First-principles data

Calculations on a Cl atom (in Cl3Zr; bonded to Zr; accepting an H bond from N; one of 3 alike) of the adsorbed product of the step N-H* + ZrCl4 → N-ZrCl3* + HCl on TiN(111) with a complete NH monolayer at the would-be N positions (θ = 1.08 nm⁻²) with RPBE ΔSCF on r2SCAN+rVV10 geometries (remark: not checked against measurements; an idealized termination; the product may have lower forms) yield a ΔBE(Cl 2p3/2) vs. Cl bonded to Zr in ZrCl4(g) (adsorbate-free surface work function Φ added) of -5.07 eV. With PBEsol ΔSCF on r2SCAN+rVV10 geometries, we obtain for a Cl atom (bonded to Si, and to Zr of the surface; one of 2 alike) of intact adsorbed SiHCl3 on hydroxylated m-ZrO2(-111) at a bridging OH coverage of 4.5 nm⁻² (θ = 0.75 nm⁻²) (remark: not checked against measurements; at best metastable, as a reacted form is lower; a bond of the surface opens) a Cl 2p3/2 BE shift (reference: Cl attached to Si in SiHCl3 vapor) of -3.28 eV. Calculations on a Cl atom (in Cl3Hf; bonded to Hf; Cl-Hf 2.30 Å) of the adsorbed product of the step S-H* + HfCl4 → S-HfCl3* + HCl on Ge(100)-2×1 surface saturated with H–Ge–Ge–SH dimers, all oriented the same way within a row (θ = 0.78 nm⁻²) with HSE06 ΔSCF on r2SCAN+rVV10 geometries (remark: not checked against measurements; the product may have lower forms) yield a Cl 2p3/2 BE shift (reference: Cl attached to Hf in HfCl4 vapor) of -1.79 eV. Calculations on a Cl atom (bonded to Cl; accepting an H bond from N) of intact adsorbed Cl2 on aminated monoclinic HfO2(001) slab with 3.8 NH2 and 3.8 OH per nm², both in bridge sites (θ = 0.95 nm⁻²) with HSE06 ΔSCF on r2SCAN+rVV10 geometries (remark: not checked against measurements; the surface is metastable, as it has a lower form; at best metastable, as a reacted form is lower; a bond of the surface opens) yield a Cl 2p3/2 BE shift (reference: Cl attached to Cl in Cl2 vapor) of -6.05 eV. With PBEsol ΔSCF on r2SCAN+rVV10 geometries, we obtain for a Cl atom (bonded to 2 La of the surface; accepting 2 H bonds from O) of reacted HCl (split into Cl (on La) and H (on O)) on hydroxylated (0001) surface of hexagonal La2O3 with 10.0 OH groups per nm² (θ = 0.83 nm⁻²) (remark: not checked against measurements; one of several forms of this termination; the surface is metastable, as it has a lower form; other products may be lower; a little less sure, as it converged slowly) a Cl 2p3/2 BE shift (reference: Cl attached to H in HCl vapor) of -5.60 eV. With PBEsol ΔSCF on r2SCAN+rVV10 geometries, we obtain for a Cl atom (bonded to In, and to Ir of the surface; one of 2 alike) of intact adsorbed InCl3 on pristine iridium (111) substrate (θ = 0.98 nm⁻²) (remark: not checked against measurements; at best metastable, as a reacted form is lower) a ΔBE(Cl 2p3/2) vs. Cl bonded to In in InCl3(g) (adsorbate-free surface work function Φ added) of -2.42 eV. With r2SCAN ΔSCF on r2SCAN+rVV10 geometries, we obtain for a Cl atom (bonded to 2 Zn of the surface) of reacted BCl3 (split into BCl2 (on O) and Cl (on Zn)) on fluorinated wurtzite ZnO(10-10), with 11.9 F per nm² (coverage 0.75 per nm²) (remark: not checked against measurements; the surface is metastable, as it has a lower form; other products may be lower) a Cl 2p3/2 BE shift (reference: Cl attached to B in BCl3 vapor) of -1.13 eV, a ΔBE_initial(Cl 2p3/2) vs. Cl bonded to B in BCl3(g) of 0.53 eV and a final-state effect on the Cl 2p3/2 core-electron binding energy shift from Cl bonded to B in gaseous BCl3 of -1.66 eV. With HSE06 ΔSCF on r2SCAN+rVV10 geometries, we obtain for a Cl atom (in Cl2HSi; bonded to Si) of reacted SiHCl3 (split into Cl2HSi (on Ga and O) and Cl (on Ga)) on adsorbate-free β-Ga2O3(010) (θ = 0.73 nm⁻²) (remark: not checked against measurements; the surface is metastable, as it has a lower form; other products may be lower) a Cl 2p3/2 BE shift (reference: Cl attached to Si in SiHCl3 vapor) of -0.17 eV. With PBEsol ΔSCF on r2SCAN+rVV10 geometries, we obtain for a Cl atom (bonded to Ta of the surface) of adsorbed atomic Cl on clean cubic TaN(100) in a distorted geometry (θ = 0.65 nm⁻²) (remark: not checked against measurements; the thin slab distorts; the surface is metastable, as it has a lower form; the slab is probably too thin, so it may be 0.4 eV off) a ΔBE(Cl 2p3/2) vs. Cl bonded to H in HCl(g) (adsorbate-free surface work function Φ added) of -5.47 eV. Calculations on a Cl atom (bonded to Si of the surface) of adsorbed atomic Cl on Si(100)-(2×1) with two H atoms per dimer, one at each end (θ = 0.85 nm⁻²) with HSE06 ΔSCF on r2SCAN+rVV10 geometries (remark: not checked against measurements; a bond of the surface opens) yield a Cl 2p3/2 BE shift (reference: Cl attached to H in HCl vapor) of -3.47 eV. Calculations on a Cl atom (bonded to In of the surface) of the adsorbed product of the step HfCl4 → HfCl3* + Cl* on bare InAs(110) surface (θ = 0.64 nm⁻²) with PBEsol ΔSCF on r2SCAN+rVV10 geometries (remark: not checked against measurements; the product may have lower forms) yield a Cl 2p3/2 BE shift (reference: Cl attached to Hf in HfCl4 vapor) of -3.70 eV. Calculations on a Cl atom (in AlCl2; bonded to Al; one of 2 alike) of reacted AlMeCl2 (split into AlCl2 (on Co) and CH3 (on Si)) on bare CoSi2(111), ending in a Si-Co-Si trilayer (coverage 0.91 per nm²) with r2SCAN ΔSCF on r2SCAN+rVV10 geometries (remark: not checked against measurements; other products may be lower) yield a core-level Cl 2p3/2 binding-energy shift (relative to Cl bonded to Al in gaseous AlMeCl2, after adding the adsorbate-free surface's work function) of -2.37 eV, an initial-state part of the Cl 2p3/2 shift (relative to Cl bonded to Al in gaseous AlMeCl2, after adding the adsorbate-free surface's work function) of -0.19 eV and a final-state (screening) part of the Cl 2p3/2 shift (relative to Cl bonded to Al in gaseous AlMeCl2, after adding the adsorbate-free surface's work function) of -2.18 eV. Calculations on a Cl atom (in Cl3Si; bonded to Si, and to Al of the surface; one of 2 alike) of the adsorbed product of the step SiCl3* → SiCl2* + Cl* (earlier: Si2Cl6 dissociates at its bond to SiCl3; SiCl3 = trichlorosilyl) on bare α-Al2O3(0001) (coverage 0.73 per nm²) with PBEsol ΔSCF on r2SCAN+rVV10 geometries (remark: not checked against measurements; the product may have lower forms) yield a Cl 2p3/2 BE shift (reference: Cl attached to Si in Si2Cl6 vapor) of -2.05 eV. Calculations on a Cl atom (bonded to 3 Ta of the surface; one of 2 alike) of reacted SiHCl3 (split into ClSi (on Ta), H (on Ta) and 2 × Cl (on Ta)) on pristine tantalum (110) substrate (θ = 0.81 nm⁻²) with PBEsol ΔSCF on r2SCAN+rVV10 geometries (remark: not checked against measurements; other products may be lower) yield a ΔBE(Cl 2p3/2) vs. Cl bonded to Si in SiHCl3(g) (adsorbate-free surface work function Φ added) of -2.02 eV. With r2SCAN ΔSCF on r2SCAN+rVV10 geometries, we obtain for a Cl atom (in ClH2Si; bonded to Si, and to Cu of the surface) of reacted SiH2Cl2 (split into ClH2Si (on Cu and O) and Cl (on Cu)) on bare Cu2O(111) surface (θ = 0.81 nm⁻²) (remark: not checked against measurements; another termination may be more stable; the surface is metastable, as it has a lower form; includes a rearrangement of the slab; other products may be lower) a Cl 2p3/2 BE shift (reference: Cl attached to Si in SiH2Cl2 vapor) of -1.11 eV, a ΔBE_initial(Cl 2p3/2) vs. Cl bonded to Si in SiH2Cl2(g) of 1.06 eV and a final-state effect on the Cl 2p3/2 core-electron binding energy shift from Cl bonded to Si in gaseous SiH2Cl2 of -2.17 eV. With PBEsol ΔSCF on r2SCAN+rVV10 geometries, we obtain for a Cl atom (bonded to 2 Y of the surface) of reacted SiMe3Cl (split into C3H9Si (on O) and Cl (on Y)) on fluorinated bixbyite Y2O3(111), with 3.1 bridging F per nm² (coverage 0.52 per nm²) (remark: not checked against measurements; other products may be lower) a Cl 2p3/2 binding energy minus that of Cl bonded to Si in gaseous SiMe3Cl of -2.33 eV. With RPBE ΔSCF on r2SCAN+rVV10 geometries, we obtain for a Cl atom (bonded to 3 W of the surface; one of 3 alike) of reacted PCl3 (split into P (on W) and 3 × Cl (on W)) on pristine tungsten (110) substrate (θ = 0.88 nm⁻²) (remark: not checked against measurements; other products may be lower) a ΔBE(Cl 2p3/2) vs. Cl bonded to P in PCl3(g) (adsorbate-free surface work function Φ added) of -2.01 eV. Calculations on a Cl atom (in Cl5Ta; bonded to Ta; Cl-Ta 2.26 Å) of reacted TaCl5 (inserted into a surface Si-O bond) on dried amorphous SiO2, with strained, exposed Si and 1.4 free OH per nm² (coverage 0.69 per nm²) with r2SCAN ΔSCF on r2SCAN+rVV10 geometries (remark: not checked against measurements; one small patch, and a learned potential made the glass; the surface is metastable, as it has a lower form; other products may be lower) yield a Cl 2p3/2 core-level shift vs. the mean of the 5 Cl atoms bonded to Ta in gas-phase TaCl5 of -0.68 eV, an initial-state term of the Cl 2p3/2 core-level binding-energy shift relative to Cl with an Ta neighbour in gaseous TaCl5, averaged over 5 such atoms of 0.07 eV and a final-state (screening) contribution to the Cl 2p3/2 binding-energy shift relative to Cl bonded to Ta in gaseous TaCl5, averaged over 5 such atoms of -0.75 eV. With PBEsol ΔSCF on r2SCAN+rVV10 geometries, we obtain for a Cl atom (bonded to Ta; Cl-Ta 2.30 Å; one of 4 alike) of intact adsorbed TaCl5 on (0001)-oriented β-Si3N4 with 6.0 F per nm² and 6.0 NH per nm² (θ = 0.67 nm⁻²) (remark: not checked against measurements) a Cl 2p3/2 core-level shift vs. the mean of the 5 Cl atoms bonded to Ta in gas-phase TaCl5 of -1.41 eV. Calculations on a Cl atom (in BCl2; bonded to B) of the adsorbed product of the step BCl3 → BCl2* + Cl* on pristine aluminum (111) substrate (θ = 0.91 nm⁻²) with PBEsol ΔSCF on r2SCAN+rVV10 geometries (remark: not checked against measurements; the product may have lower forms) yield a ΔBE(Cl 2p3/2) vs. Cl bonded to B in BCl3(g) (adsorbate-free surface work function Φ added) of -3.76 eV. With r2SCAN ΔSCF on r2SCAN+rVV10 geometries, we obtain for a Cl atom (in Cl3W; bonded to W, and to 2 Rh of the surface) of the adsorbed product of the step WCl4* → WCl3* + Cl* (earlier: WCl5 dissociates at its bond to Cl) on pristine rhodium (111) substrate (θ = 1.01 nm⁻²) (remark: not checked against measurements; the product may have lower forms) a ΔBE(Cl 2p3/2) vs. Cl bonded to H in HCl(g) (adsorbate-free surface work function Φ added) of -3.41 eV, a Cl 2p3/2 BE shift, initial-state part (adsorbate-free surface WF added, reference: Cl bonded to H in gas-phase HCl) of 1.21 eV and a Cl 2p3/2 BE shift due to final-state effects, referenced to Cl bound to H in HCl vapor (WF of the adsorbate-free surface added to the BE) of -4.62 eV. With PBEsol ΔSCF on r2SCAN+rVV10 geometries, we obtain for a Cl atom (in Cl4W; bonded to W, and to Ti of the surface; one of 4 alike) of reacted WCl5 (split into Cl4W (on Si and Ti) and Cl (on Ti)) on bare (001) surface of C54-TiSi2 (θ = 0.64 nm⁻²) (remark: not checked against measurements; the thin slab distorts; the surface is metastable, as it has a lower form; other products may be lower) a ΔBE(Cl 2p3/2) vs. Cl bonded to H in HCl(g) (adsorbate-free surface work function Φ added) of -4.57 eV. With HSE06 ΔSCF on r2SCAN+rVV10 geometries, we obtain for a Cl atom (bonded to Ga of the surface) of reacted Si2Cl6 (split into Cl5Si2 (on As) and Cl (on Ga)) on bare In0.5Ga0.5As(110) surface (θ = 0.69 nm⁻²) (remark: not checked against measurements; the alloy is an ordered stand-in; other products may be lower) a Cl 2p3/2 BE shift (reference: Cl attached to Si in Si2Cl6 vapor) of -3.70 eV. Calculations on a Cl atom (bonded to Al, and to Cu of the surface; Cl-Al 2.17 Å, Cl-surface Cu 2.56 Å; one of 2 alike) of intact adsorbed Al2Cl6 on bare Cu(111) (coverage 1.14 per nm²) with PBEsol ΔSCF on r2SCAN+rVV10 geometries (remark: not checked against measurements; partly dissociated, with a bond stretched by over 18%; at best metastable, as a reacted form is lower) yield a ΔBE(Cl 2p3/2) vs. Cl bonded to Al in Al2Cl6(g) (adsorbate-free surface work function Φ added) of -2.06 eV. Calculations on a Cl atom (in ClMoO2; bonded to Mo) of the adsorbed product of the step MoO2Cl2 → MoO2Cl* + Cl* on O-covered Mo(110) (0.50 ML, threefold sites, 2×1) (θ = 0.89 nm⁻²) with r2SCAN ΔSCF on r2SCAN+rVV10 geometries (remark: not checked against measurements; the product may have lower forms) yield a ΔBE(Cl 2p3/2) vs. Cl bonded to Mo in MoO2Cl2(g) (adsorbate-free surface work function Φ added) of -3.37 eV, a Cl 2p3/2 BE shift, initial-state part (adsorbate-free surface WF added, reference: Cl bonded to Mo in gas-phase MoO2Cl2) of -0.95 eV and a Cl 2p3/2 BE shift due to final-state effects, referenced to Cl bound to Mo in MoO2Cl2 vapor (WF of the adsorbate-free surface added to the BE) of -2.42 eV. With PBEsol ΔSCF on r2SCAN+rVV10 geometries, we obtain for a Cl atom (in ClH2Si; bonded to Si; accepting an H bond from O) of reacted SiH2Cl2 (split into ClH2Si (on O) and Cl (on Ta)) on amorphous Ta2O5 with a surface OH density of 4.7 nm⁻² (θ = 0.79 nm⁻²) (remark: not checked against measurements; one small patch, and a learned potential made the glass; the surface is metastable, as it has a lower form; other products may be lower) a Cl 2p3/2 BE shift (reference: Cl attached to Si in SiH2Cl2 vapor) of -1.75 eV. With RPBE ΔSCF on r2SCAN+rVV10 geometries, we obtain for a Cl atom (in Cl4W; bonded to W, and to 2 Ru of the surface; Cl-W 2.57 Å, Cl-surface Ru 2.51 to 2.62 Å) of reacted WCl6 (split into Cl4W (on O and Ru) and 2 × Cl (on Ru)) on O(2×2)/Ru(0001) surface with hcp-site O at 1/4 ML coverage (θ = 0.99 nm⁻²) (remark: not checked against measurements; other products may be lower) a ΔBE(Cl 2p3/2) vs. Cl bonded to W in WCl6(g) (adsorbate-free surface work function Φ added) of -1.57 eV. Calculations on a Cl atom (bonded to Si; Cl-Si 2.11 Å; one of 4 alike) of intact adsorbed Si2Cl6 on Si0.5Ge0.5(100)-p(2×2) (clean, asymmetric-dimer model) (θ = 0.82 nm⁻²) with r2SCAN ΔSCF on r2SCAN+rVV10 geometries (remark: not checked against measurements; one random arrangement of the alloy; at best metastable, as a reacted form is lower) yield a Cl 2p3/2 BE shift (reference: Cl attached to Si in Si2Cl6 vapor) of -2.44 eV, a ΔBE_initial(Cl 2p3/2) vs. Cl bonded to Si in Si2Cl6(g) of -0.52 eV and a final-state effect on the Cl 2p3/2 core-electron binding energy shift from Cl bonded to Si in gaseous Si2Cl6 of -1.92 eV. With r2SCAN ΔSCF on r2SCAN+rVV10 geometries, we obtain for a Cl atom (bonded to 3 Pd of the surface) of reacted ClF3 (split into Cl (on Pd) and 3 × F (on Pd)) on pristine palladium (111) substrate (θ = 0.95 nm⁻²) (remark: not checked against measurements; other products may be lower) a work-function-corrected Cl 2p3/2 binding energy shift vs. Cl with 3 bonded F neighbours in ClF3 vapour (Φ of the adsorbate-free surface added) of -9.52 eV, a Cl 2p3/2 binding-energy shift excluding final-state relaxation, with the pre-adsorption surface work function added (reference: Cl bonded to 3 F in gas-phase ClF3) of -5.18 eV and a final-state (FS) term of the Cl 2p3/2 CLS (ref. Cl bound to 3 F in ClF3 gas, adsorbate-free surface WF added) of -4.34 eV. Calculations on a Cl atom (bonded to Mo, and to Ti of the surface; Cl-Mo 2.43 Å, Cl-surface Ti 2.65 Å) of intact adsorbed MoOCl4 on clean anatase TiO2(101) (θ = 0.86 nm⁻²) with PBEsol ΔSCF on r2SCAN+rVV10 geometries (remark: not checked against measurements; partly dissociated, with a bond stretched by over 18%; at best metastable, as a reacted form is lower) yield a Cl 2p3/2 BE shift (reference: Cl attached to Mo in MoOCl4 vapor) of -1.72 eV. With HSE06 ΔSCF on r2SCAN+rVV10 geometries, we obtain for a Cl atom (in Cl3Si; bonded to Si; Cl-Si 2.03 Å; one of 2 alike) of the adsorbed product of the step Si2Cl6 → SiCl3* + SiCl3* (SiCl3 = trichlorosilyl) on bare MgO(100) surface (θ = 0.71 nm⁻²) (remark: not checked against measurements; the product may have lower forms) a Cl 2p3/2 BE shift (reference: Cl attached to Si in Si2Cl6 vapor) of -1.54 eV. With HSE06 ΔSCF on r2SCAN+rVV10 geometries, we obtain for a Cl atom (in Cl3Ti; bonded to Ti; accepting an H bond from O; one of 3 alike) of the adsorbed product of the step O-H* + TiCl4 → O-TiCl3* + HCl on (110) surface of GaAs with one OH group bound to each outermost gallium atom and one hydrogen atom to each outermost arsenic atom (θ = 0.74 nm⁻²) (remark: not checked against measurements; the surface is metastable, as it has a lower form; the product may have lower forms) a Cl 2p3/2 BE shift (reference: Cl attached to Ti in TiCl4 vapor) of -1.77 eV.